GGA-PBEsol run on Cd₂ZnS₂Te in I4̄m2 finished: formation energy = -0.54 eV/atom
LAK run on NaK₃TiS₄ in P4̄3m finished: formation energy = -1.29 eV/atom
r2SCAN meta-GGA run on AgCu₂PSe₄ in I4̄2m finished: formation energy = -0.19 eV/atom
SCAN run on Mg₃HgS₄ in Cmmm (remark: doubtful: it includes the strain energy of another functional's geometry) finished: formation energy = -1.22 eV/atom
DFT-LDA run on MoSeTe in Pm (remark: doubtful: it includes the strain energy of another functional's geometry) finished: formation energy = -0.50 eV/atom
HSE06 hybrid DFT run on Mg₂Pd in I4/mmm finished: formation energy = -0.61 eV/atom
GGA-PBEsol run on TiRhCo₄ in F4̄3m finished: formation energy = -0.21 eV/atom
RPA@r2SCAN run on LiSr₂CuO₄ in P4/mmm finished: formation energy = -2.16 eV/atom
HSE06 hybrid DFT run on SrMg5 in P6/mmm finished: formation energy = -0.05 eV/atom
HSE06 hybrid DFT run on Ga₇NP₃As₃ in R3m (remark: doubtful: it includes the strain energy of another functional's geometry) finished: formation energy = -0.35 eV/atom
MS2 run on FrRb₂Ag₃Sb₂ in R3̄m finished: formation energy = -0.31 eV/atom
rVV10 run on Cd3Sb2S4Te2 in R-3m finished: formation energy = -0.44 eV/atom
r2SCAN meta-GGA run on Ge₂SeTe in R3̄m finished: formation energy = -0.06 eV/atom
DFT-LDA run on CaPd₂SiAs in I4mm finished: formation energy = -0.87 eV/atom
SCAN run on PbGeP₂ in I4̄2d (remark: doubtful: it includes the strain energy of another functional's geometry) finished: formation energy = 0.13 eV/atom
PET-OMAD-S (machine-learned potential) run on HfSn₂PtS₈ in C2/m finished: formation energy = -0.68 eV/atom